With r²SCAN, we obtain for Ca2ZrRh3 in Cmmm a shear modulus μ of 39.9 GPa, an E-modulus of 105 GPa, a lateral contraction ratio ν of 0.32, a density of 7.02 g/cm^3, an incompressibility K of 96.1 GPa and a universal elastic anisotropy index of 0.02. Calculations on Zr4Al2S in C2/m with r²SCAN yield a shear modulus μ of 56.4 GPa, an E-modulus of 146 GPa, a lateral contraction ratio ν of 0.30, a density of 5.34 g/cm^3, an incompressibility K of 119 GPa and a universal elastic anisotropy index of 3.0. With r²SCAN, we obtain for Sc6CoBi2 in P-62m a shear modulus μ of 43.0 GPa, an E-modulus of 108 GPa, a lateral contraction ratio ν of 0.25, a density of 6.04 g/cm^3, an incompressibility K of 71.8 GPa and a universal elastic anisotropy index of 0.16. When Mn2Si (phase not stated) is measured, the density is 6.2 g/cm³ (288 K). With r²SCAN, we obtain for Mn2Si in Immm a shear modulus μ of 67.3 GPa, an E-modulus of 161 GPa, a lateral contraction ratio ν of 0.20, a density of 6.02 g/cm^3, an incompressibility K of 88.0 GPa and a universal elastic anisotropy index of 0.49. With r²SCAN+rVV10, we obtain for ThTe2I2 in C2/m a shear modulus μ of 9.9 GPa, an E-modulus of 24.9 GPa, a lateral contraction ratio ν of 0.25, a density of 6.14 g/cm^3, an incompressibility K of 15.3 GPa and a universal elastic anisotropy index of 1.2. Calculations on potassium hexahydroxyplumbate (K2Pb(OH)6) in R-3 with r²SCAN yield a shear modulus μ of 15.6 GPa, an E-modulus of 41.0 GPa, a lateral contraction ratio ν of 0.32, a density of 3.94 g/cm^3, an incompressibility K of 37.2 GPa and a universal elastic anisotropy index of 1.4. Calculations on PrPdZn in P-62m with r²SCAN yield a shear modulus μ of 27.3 GPa, an E-modulus of 74.1 GPa, a lateral contraction ratio ν of 0.35, a density of 8.15 g/cm^3, an incompressibility K of 84.6 GPa and a universal elastic anisotropy index of 0.25. Calculations on SrBiSbO6 in P-31c with r²SCAN yield a shear modulus μ of 43.4 GPa, an E-modulus of 112 GPa, a lateral contraction ratio ν of 0.30, a density of 6.21 g/cm^3, an incompressibility K of 81.1 GPa and a universal elastic anisotropy index of 0.98. With r²SCAN, we obtain for LaB2C in R-3m a shear modulus μ of 103 GPa, an E-modulus of 249 GPa, a lateral contraction ratio ν of 0.21, a density of 5.52 g/cm^3, an incompressibility K of 141 GPa and a universal elastic anisotropy index of 0.31. Calculations on Ca3Fe4P4 in I-43m with r²SCAN yield a shear modulus μ of 52.4 GPa, an E-modulus of 127 GPa, a lateral contraction ratio ν of 0.21, a density of 4.25 g/cm^3, an incompressibility K of 72.8 GPa and a universal elastic anisotropy index of 0.24. With r²SCAN, we obtain for BaSrCa2Pd in P4/mmm a shear modulus μ of 11.6 GPa, an E-modulus of 29.6 GPa, a lateral contraction ratio ν of 0.28, a density of 3.29 g/cm^3, an incompressibility K of 22.1 GPa and a universal elastic anisotropy index of 0.01. With r²SCAN+U, we obtain for cubic double perovskite Sr2CrTaO6 a shear modulus μ of 115 GPa, an E-modulus of 286 GPa, a lateral contraction ratio ν of 0.24, a density of 6.81 g/cm^3, an incompressibility K of 182 GPa and a universal elastic anisotropy index of 0.08. Calculations on CuAgAu4Zn2 in R-3m with r²SCAN yield a shear modulus μ of 17.2 GPa, an E-modulus of 49.6 GPa, a lateral contraction ratio ν of 0.44, a density of 14.3 g/cm^3, an incompressibility K of 135 GPa and a universal elastic anisotropy index of 21. With r²SCAN, we obtain for Na5VO5 in Pbcm a shear modulus μ of 28.6 GPa, an E-modulus of 72.2 GPa, a lateral contraction ratio ν of 0.26, a density of 2.72 g/cm^3, an incompressibility K of 50.7 GPa and a universal elastic anisotropy index of 0.22. With r²SCAN+rVV10, we obtain for HfZr2Se6 in P-3m1 a shear modulus μ of 24.3 GPa, an E-modulus of 59.1 GPa, a lateral contraction ratio ν of 0.22, a density of 6.04 g/cm^3, an incompressibility K of 28.8 GPa and a universal elastic anisotropy index of 3.4. Calculations on Ca2PdSi in R3m with r²SCAN+rVV10 yield a shear modulus μ of 13.8 GPa, an E-modulus of 35.9 GPa, a lateral contraction ratio ν of 0.30, a density of 3.13 g/cm^3, an incompressibility K of 26.7 GPa and a universal elastic anisotropy index of 3.6. With r²SCAN+U, we obtain for LiFeP3O9 in P212121 a shear modulus μ of 40.1 GPa, an E-modulus of 102 GPa, a lateral contraction ratio ν of 0.28, a density of 3.15 g/cm^3, an incompressibility K of 76.5 GPa and a universal elastic anisotropy index of 0.44. With r²SCAN, we obtain for Hf2NbSn in P4/mmm a shear modulus μ of 54.9 GPa, an E-modulus of 144 GPa, a lateral contraction ratio ν of 0.31, a density of 11.4 g/cm^3, an incompressibility K of 126 GPa and a universal elastic anisotropy index of 1.0. Experimentally, ZnAl2Se4 (chalcopyrite type, I-4) has a density of 4.37 g/cm³. Experimentally, ZnAl2Se4 (defect chalcopyrite, I-4) has a bulk modulus of 43.7 GPa (second-order Birch-Murnaghan fit, high-pressure X-ray diffraction). Calculations on zinc aluminum selenide (ZnAl2Se4) in P-42m with r²SCAN yield a shear modulus μ of 29.3 GPa, an E-modulus of 73.7 GPa, a lateral contraction ratio ν of 0.26, a density of 4.31 g/cm^3, an incompressibility K of 50.1 GPa and a universal elastic anisotropy index of 1.0. With r²SCAN+rVV10, we obtain for Sr2CoIrSi2 in P-4m2 a shear modulus μ of 33.7 GPa, an E-modulus of 80.2 GPa, a lateral contraction ratio ν of 0.19, a density of 5.69 g/cm^3, an incompressibility K of 31.9 GPa and a universal elastic anisotropy index of 2.8. With r²SCAN, we obtain for TmZnSn2 in P4/nmm a shear modulus μ of 33.3 GPa, an E-modulus of 86.1 GPa, a lateral contraction ratio ν of 0.29, a density of 8.69 g/cm^3, an incompressibility K of 69.1 GPa and a universal elastic anisotropy index of 0.35. In the lab, Pb2(SO4)F2 (C2/c) shows a density of 6.96 g/cm³ (grandreefite, single crystal, calculated from X-ray cell). Calculations on lead fluoride sulfate (Pb2(SO4)F2) in C2/c with r²SCAN yield a shear modulus μ of 19.4 GPa, an E-modulus of 53.5 GPa, a lateral contraction ratio ν of 0.38, a density of 6.98 g/cm^3, an incompressibility K of 72.4 GPa and a universal elastic anisotropy index of 0.59. With r²SCAN, we obtain for SrCaCuSi3 in Fmmm a shear modulus μ of 55.3 GPa, an E-modulus of 131 GPa, a lateral contraction ratio ν of 0.19, a density of 3.56 g/cm^3, an incompressibility K of 67.3 GPa and a universal elastic anisotropy index of 0.56. Calculations on TbPdGe2 in Immm with r²SCAN yield a shear modulus μ of 50.5 GPa, an E-modulus of 131 GPa, a lateral contraction ratio ν of 0.30, a density of 8.83 g/cm^3, an incompressibility K of 110 GPa and a universal elastic anisotropy index of 0.37. When CrSi (P213) is measured, the Young's modulus is 269.78 GPa and the density is 5.43 g/cm³ (cubic, theoretical density). Calculations on FeSi-type chromium monosilicide with r²SCAN yield a shear modulus μ of 113 GPa, an E-modulus of 274 GPa, a lateral contraction ratio ν of 0.21, a density of 5.39 g/cm^3, an incompressibility K of 160 GPa and a universal elastic anisotropy index of 0.03. Calculations on Y2MgAl in P4/mmm with r²SCAN yield a shear modulus μ of 38.5 GPa, an E-modulus of 94.0 GPa, a lateral contraction ratio ν of 0.22, a density of 3.78 g/cm^3, an incompressibility K of 56.0 GPa and a universal elastic anisotropy index of 2.1. With r²SCAN, we obtain for Ba2Pd6AlAs in R-3m a shear modulus μ of 21.8 GPa, an E-modulus of 60.3 GPa, a lateral contraction ratio ν of 0.38, a density of 7.68 g/cm^3, an incompressibility K of 85.6 GPa and a universal elastic anisotropy index of 1.4. Calculations on Ti3GeN2 in P63/mmc with r²SCAN yield a shear modulus μ of 125 GPa, an E-modulus of 312 GPa, a lateral contraction ratio ν of 0.25, a density of 5.83 g/cm^3, an incompressibility K of 210 GPa and a universal elastic anisotropy index of 0.09. With r²SCAN, we obtain for ZrNiAl-type ErPdAl a shear modulus μ of 34.2 GPa, an E-modulus of 92.8 GPa, a lateral contraction ratio ν of 0.36, a density of 8.62 g/cm^3, an incompressibility K of 107 GPa and a universal elastic anisotropy index of 1.7. With r²SCAN, we obtain for Rh3Zn3Sb in R-3m a shear modulus μ of 52.2 GPa, an E-modulus of 141 GPa, a lateral contraction ratio ν of 0.35, a density of 9.46 g/cm^3, an incompressibility K of 158 GPa and a universal elastic anisotropy index of 2.4. Calculations on BaIrGa3 in Imma with r²SCAN yield a shear modulus μ of 41.0 GPa, an E-modulus of 106 GPa, a lateral contraction ratio ν of 0.29, a density of 8.06 g/cm^3, an incompressibility K of 83.9 GPa and a universal elastic anisotropy index of 3.0. Calculations on Sm2O2Te in I4/mmm with r²SCAN yield a shear modulus μ of 40.9 GPa, an E-modulus of 105 GPa, a lateral contraction ratio ν of 0.29, a density of 7.49 g/cm^3, an incompressibility K of 81.1 GPa and a universal elastic anisotropy index of 1.3.